First-principles data

[r²SCAN+rVV10] cubic AuZn(100) on top of tetragonal BaTiO₃(100) (remark: this method failed a lab check: work of separation): work of separation (WoS) = 1.28 J/m^2